compound & symmetry & case & method & remark & result \\
\hline
SnSc2Te4 & R-3m & neutral Sc-on-Sn antisite, 28-atom cell & DFT-LDA & doubtful: the moment doesn't fit the electron count, so bands are partly filled on this k-mesh & net spin moment of the cell 0.507 μB; largest spin moment on one atom 0.235 μB \\
AlInN2 & I-42d & neutral missing In atom, periodic cell with 32 atoms & DFT (PBEsol) & doubtful: the cell, or its vacuum, may be too small for this result & net spin moment of the cell 0.999 μB; largest spin moment on one atom 0.160 μB \\
CdFeCs2C6N6 & Fm-3m & neutral missing N atom, periodic cell with 32 atoms & DFT (PBE) & - & net spin moment of the cell 1 μB; largest spin moment on one atom 0.375 μB \\
Cs2PtI6 & Fm-3m & Te substituting for I, 16.7% Te & TPSS & - & net spin moment of the cell 1 μB; largest spin moment on one atom 0.404 μB \\
Al3Ga2P3As2 & Imm2 & neutral Ga antisite on the As site, periodic cell with 30 atoms & DFT (PBEsol) & doubtful: the moment doesn't fit the electron count, so bands are partly filled on this k-mesh & net spin moment of the cell 1.293 μB; largest spin moment on one atom 0.158 μB \\
zhangpeishanite (BaFCl) & - & O-for-F substitution, 25% O doping & r2SCAN meta-GGA & - & net spin moment of the cell 1 μB \\
Zn3MgTe4 & P-43m & Ga-for-Zn substitution, 8.33% Ga doping & DFT (PBE) & doubtful & net spin moment of the cell 0.498 μB; largest spin moment on one atom 0.114 μB \\
ZnMg3O4 & Cmmm & neutral missing Zn atom, periodic cell with 32 atoms & r2SCAN+D3(BJ) & - & net spin moment of the cell 2 μB; largest spin moment on one atom 0.205 μB \\
ZrHf3O8 & Pmm2 & N-for-O substitution (site 6 of 6), on 1 of 16 sublattice sites & DFT (PBE) & - & net spin moment of the cell 1 μB; largest spin moment on one atom 0.432 μB \\
ZrSiC2 & P63mc & neutral missing C atom (4-fold site), periodic cell with 32 atoms & DFT (PBEsol) & doubtful: the moment doesn't fit the electron count, so bands are partly filled on this k-mesh & net spin moment of the cell 0.561 μB; largest spin moment on one atom 0.043 μB \\
SnSSe & P-3m1 & Ta-for-Sn substitution, 25% Ta doping & PBE+D3(BJ) & doubtful: the moment doesn't fit the electron count, so bands are partly filled on this k-mesh & net spin moment of the cell 0.531 μB; largest spin moment on one atom 0.344 μB \\
Na3KI4 & Pm-3m & Se-for-I substitution (next to 6 Na), on 1 of 16 sublattice sites & HSE06+D3(BJ) & - & net spin moment of the cell 1 μB; largest spin moment on one atom 0.498 μB \\
Ge2SiN4 & I-42d & O-for-N substitution, on 1 of 16 sublattice sites & PBE+D3 & - & net spin moment of the cell 0.926 μB; largest spin moment on one atom 0.623 μB \\
LiH2N & C2 & neutral missing Li atom (4-fold site), periodic cell with 32 atoms & revPBE & - & net spin moment of the cell 1 μB; largest spin moment on one atom 0.203 μB \\
HfSSe & - & neutral missing Hf atom (next to 4 S and 2 Se) in a sheet, periodic cell with 36 atoms & HSE06 hybrid DFT & doubtful & net spin moment of the cell 1.994 μB \\
WSSe & P3m1 & As-for-Se substitution (site 2 of 4), on 1 of 12 sublattice sites & PBE+D3(BJ) & doubtful & net spin moment of the cell 0.249 μB; largest spin moment on one atom 0.033 μB \\